When rhombohedral CaCd2ZnSe4 (space group R3m) is calculated with r²SCAN, the min. optical phonon freq. at Γ (imag. as negative) is 18.20 cm⁻¹. We ran SG4 on monoclinic HfZr3B4 (space group Cm) and found that its volume is 13 Å³/atom.